LAK on r2SCAN geometries gives a Ga atom (bonded to 4 O; 2.30 Å from the defect) at an O vacancy holding two H (charge +2; as one H on metal and a hydroxyl; the missing O was bonded to 3 In; nearest metals In at 2.0 Å, In at 2.1 Å, In at 2.3 Å, Zn at 3.1 Å and In at 3.2 Å) in a-InGaZnO4 (remark: such values missed their lab check; a learned potential made the glass) a ⁷¹Ga quadrupole coupling C_Q (eQV_zz/h) of 16.6 MHz. DFT (r2SCAN) gives a Ga atom (bonded to 4 O; 2.27 Å from the defect) at interstitial H (charge -1; as a hydroxyl; nearest metals Zn at 2.3 Å, Ga at 2.3 Å, Ga at 2.5 Å, Ga at 3.2 Å and Zn at 3.3 Å) in amorphous Ga-Zn oxide (Ga:Zn = 1:1) (remark: such values missed their lab check; a learned potential made the glass; it may ionize in a larger cell; metals trap two of the electrons, and in HSE06 such forms are almost never as stable as charge +1; includes a lasting rearrangement of the glass) a ⁷¹Ga quadrupole coupling C_Q (eQV_zz/h) of 13.0 MHz and an EFG asymmetry parameter η of 0.68. LAK on r2SCAN geometries predicts that a Ga atom (bonded to 4 O; 2.71 Å from the defect) at interstitial H (charge -1; as a hydroxyl; nearest metals Zn at 2.4 Å, In at 2.7 Å, Ga at 2.7 Å, Zn at 2.7 Å and In at 2.8 Å) in amorphous oxide with a metal composition of In:Ga:Zn = 1:3:2 (remark: such values missed their lab check; a learned potential made the glass; metals trap two of the electrons, and in HSE06 such forms are almost never as stable as charge +1; includes a lasting rearrangement of the glass) has a ⁷¹Ga quadrupole coupling C_Q (eQV_zz/h) of 10.9 MHz. LAK on r2SCAN geometries predicts that a Ga atom (bonded to 5 O at 1.88 to 2.04 Å) in a-Ga2O3 (pristine structure from quench run 1) (remark: such values missed their lab check; a learned potential made the glass; the sign means little, as η is near 1) has a ⁷¹Ga quadrupole coupling C_Q (eQV_zz/h) of -4.9 MHz. HSE06 on r2SCAN geometries gives a Ga atom (bonded to 4 O; 3.15 Å from the defect) at interstitial H (charge +1; as a hydroxyl; nearest metals Ga at 2.4 Å, Ga at 2.7 Å, In at 2.8 Å, Ga at 3.1 Å and Ga at 3.4 Å) in amorphous oxide with a metal composition of In:Ga:Zn = 3:2:1 (remark: such values missed their lab check; a learned potential made the glass) a ⁷¹Ga quadrupole coupling C_Q (eQV_zz/h) of 12.8 MHz. HSE06 on r2SCAN geometries gives a Ga atom (bonded to 4 O; to 5 O without the defect; 3.17 Å from the defect) at an O vacancy (charge +2; the missing O was bonded to 3 In and 1 Ga; nearest metals Ga at 2.1 Å, In at 2.4 Å, In at 2.6 Å, Ga at 3.2 Å and In at 3.3 Å) in non-crystalline In-Ga oxide of metal composition In:Ga = 2:1 (remark: such values missed their lab check; a learned potential made the glass) a ⁷¹Ga quadrupole coupling C_Q (eQV_zz/h) of 31.5 MHz. DFT (r2SCAN) predicts that a Ga atom (bonded to 4 O; 3.01 Å from the defect) at interstitial H (charge -1; as H on metal; nearest metals Ga at 1.5 Å, Ga at 2.7 Å, In at 2.8 Å, Ga at 3.0 Å and Ga at 3.0 Å) in amorphous oxide with a metal composition of In:Ga:Zn = 1:2:1 (remark: such values missed their lab check; a learned potential made the glass; usually not the lowest form at this charge; includes a lasting rearrangement of the glass) has a ⁷¹Ga quadrupole coupling C_Q (eQV_zz/h) of -10.7 MHz and an EFG asymmetry parameter η of 0.57. HSE06 on r2SCAN geometries gives a Ga atom (bonded to 4 O at 1.83 to 1.93 Å) in non-crystalline In-Ga oxide of metal composition In:Ga = 1:5 (pristine structure from quench run 2) (remark: such values missed their lab check; a learned potential made the glass) a ⁷¹Ga quadrupole coupling C_Q (eQV_zz/h) of 14.1 MHz. HSE06 on r2SCAN geometries gives a Ga atom (neighbours O at 1.87, 1.89, 1.92 and 2.00 Å; H at 1.68 Å; nearest metal Ga at 2.94 Å; 1.68 Å from the defect) at an O vacancy holding two H (charge +2; as one H on metal and a hydroxyl; the missing O was bonded to 1 In and 2 Ga; nearest metals Ga at 2.0 Å, In at 2.0 Å, Ga at 2.5 Å, Zn at 3.5 Å and Ga at 3.5 Å) in amorphous oxide with a metal composition of In:Ga:Zn = 2:3:1 (remark: such values missed their lab check; a learned potential made the glass) a ⁷¹Ga quadrupole coupling C_Q (eQV_zz/h) of 16.3 MHz and an EFG asymmetry parameter η of 0.50. HSE06 on r2SCAN geometries predicts that a Ga atom (bonded to 4 O at 1.80 to 1.92 Å) in non-crystalline In-Ga oxide of metal composition In:Ga = 1:2 (pristine structure from quench run 2) (remark: such values missed their lab check; a learned potential made the glass) has a ⁷¹Ga quadrupole coupling C_Q (eQV_zz/h) of -19.8 MHz. LAK on r2SCAN geometries gives a Ga atom (bonded to 4 O at 1.79 to 1.92 Å) in non-crystalline Ga-Zn oxide of metal composition Ga:Zn = 5:1 (pristine structure from quench run 2) (remark: such values missed their lab check; a learned potential made the glass) a ⁷¹Ga quadrupole coupling C_Q (eQV_zz/h) of 23.6 MHz. HSE06 on r2SCAN geometries gives a Ga atom (bonded to 4 O and 1 H; to 4 O without the defect; 2.13 Å from the defect) at interstitial H (charge -1; as H on metal; nearest metals Ga at 1.6 Å, Ga at 2.1 Å, Ga at 2.9 Å, Zn at 3.1 Å and Zn at 3.2 Å) in non-crystalline Ga-Zn oxide of metal composition Ga:Zn = 2:1 (remark: such values missed their lab check; a learned potential made the glass; usually not the lowest form at this charge; includes a lasting rearrangement of the glass) a ⁷¹Ga quadrupole coupling C_Q (eQV_zz/h) of -25.9 MHz. LAK on r2SCAN geometries predicts that a Ga atom (bonded to 4 O at 1.81 to 1.88 Å) in amorphous In-Ga-Zn oxide (In:Ga:Zn = 2:2:1) (defect-free, quenched sample 1) (remark: such values missed their lab check; a learned potential made the glass; the sign means little, as η is near 1) has a ⁷¹Ga quadrupole coupling C_Q (eQV_zz/h) of 9.0 MHz. LAK on r2SCAN geometries gives a Ga atom (with a share of the trapped electrons; neighbours O at 1.87, 1.92 and 2.12 Å; nearest metal In at 2.72 Å; 1.56 Å from the defect) at an O vacancy holding one H (charge -1; as H on metal; the missing O was bonded to 3 In and 1 Ga; nearest metals Ga at 1.6 Å, In at 2.2 Å, In at 2.4 Å, In at 2.5 Å and Ga at 3.4 Å) in amorphous oxide with a metal composition of In:Ga:Zn = 2:1:2 (remark: such values missed their lab check; a learned potential made the glass; it may ionize in a larger cell; metals trap two of the electrons, and in HSE06 such forms are almost never as stable as charge +1; includes a lasting rearrangement of the glass) a ⁷¹Ga quadrupole coupling C_Q (eQV_zz/h) of 29.7 MHz and an EFG asymmetry parameter η of 0.88. HSE06 on r2SCAN geometries predicts that a Ga atom (bonded to 4 O; 3.79 Å from the defect) at an O vacancy holding two H (charge +2; as one H on metal and a hydroxyl; the missing O was bonded to 1 In and 2 Ga; nearest metals Ga at 1.8 Å, Ga at 1.9 Å, In at 2.4 Å, Ga at 3.4 Å and In at 3.8 Å) in non-crystalline In-Ga oxide of metal composition In:Ga = 1:1 (remark: such values missed their lab check; a learned potential made the glass) has a ⁷¹Ga quadrupole coupling C_Q (eQV_zz/h) of 7.9 MHz. HSE06 on r2SCAN geometries gives a Ga atom (bonded to 4 O; 3.65 Å from the defect) at an O vacancy (charge +2; the missing O was bonded to 1 Ga and 3 Zn; nearest metals Zn at 2.2 Å, Ga at 2.5 Å, Zn at 2.6 Å, Zn at 2.7 Å and Zn at 3.4 Å) in amorphous oxide with a metal composition of In:Ga:Zn = 1:3:6 (remark: such values missed their lab check; a learned potential made the glass) a ⁷¹Ga quadrupole coupling C_Q (eQV_zz/h) of -18.4 MHz. LAK on r2SCAN geometries gives a Ga atom (bonded to 4 O; 3.31 Å from the defect) at an O vacancy holding one H (charge +1; as H on metal; the missing O was bonded to 3 In and 1 Ga; nearest metals In at 2.2 Å, In at 2.3 Å, Zn at 2.8 Å, In at 2.8 Å and Ga at 3.3 Å) in amorphous oxide with a metal composition of In:Ga:Zn = 4:1:1 (remark: such values missed their lab check; a learned potential made the glass; the sign means little, as η is near 1) a ⁷¹Ga quadrupole coupling C_Q (eQV_zz/h) of 18.0 MHz. HSE06 on r2SCAN geometries gives a Ga atom (neighbours O at 1.82, 1.87, 1.88 and 1.88 Å; nearest metal Ga at 2.87 Å; 3.72 Å from the defect) at interstitial H (charge +1; as a hydroxyl; nearest metals In at 2.5 Å, In at 2.7 Å, Ga at 3.0 Å, In at 3.2 Å and In at 3.3 Å) in amorphous In-Ga-Zn oxide (In:Ga:Zn = 1:4:1) (remark: such values missed their lab check; a learned potential made the glass; the sign means little, as η is near 1) a ⁷¹Ga quadrupole coupling C_Q (eQV_zz/h) of -11.0 MHz and an EFG asymmetry parameter η of 0.93. HSE06 on r2SCAN geometries predicts that a Ga atom (neighbours O at 1.83, 1.89, 2.01 and 2.16 Å; H at 1.58 Å; nearest metal In at 2.90 Å; 1.58 Å from the defect) at an O vacancy holding one H (charge +1; as H on metal; the missing O was bonded to 1 Ga and 3 Zn; nearest metals Ga at 1.7 Å, Zn at 1.9 Å, Zn at 2.5 Å, Zn at 2.6 Å and Zn at 3.2 Å) in amorphous In-Ga-Zn oxide (In:Ga:Zn = 1:1:4) (remark: such values missed their lab check; a learned potential made the glass; includes a lasting rearrangement of the glass) has a ⁷¹Ga quadrupole coupling C_Q (eQV_zz/h) of -21.2 MHz and an EFG asymmetry parameter η of 0.87. DFT (r2SCAN) predicts that a Ga atom (bonded to 4 O; 3.15 Å from the defect) at an O vacancy holding one H (charge -1; as H on metal; the missing O was bonded to 2 In and 1 Ga; nearest metals In at 1.9 Å, In at 2.1 Å, Ga at 2.9 Å, In at 3.1 Å and Ga at 3.2 Å) in amorphous oxide with a metal composition of In:Ga:Zn = 4:2:3 (remark: such values missed their lab check; a learned potential made the glass; it may ionize in a larger cell; metals trap two of the electrons, and in HSE06 such forms are almost never as stable as charge +1; includes a lasting rearrangement of the glass; the sign means little, as η is near 1) has a ⁷¹Ga quadrupole coupling C_Q (eQV_zz/h) of -16.6 MHz and an EFG asymmetry parameter η of 0.99. DFT (r2SCAN) gives a Ga atom (bonded to 4 O at 1.80 to 1.93 Å) (the lower in coupling of 2 such) in amorphous oxide with a metal composition of In:Ga:Zn = 2:1:1 (pristine structure from quench run 6) (remark: such values missed their lab check; a learned potential made the glass) a ⁷¹Ga quadrupole coupling C_Q (eQV_zz/h) of 24.3 MHz and an EFG asymmetry parameter η of 0.75.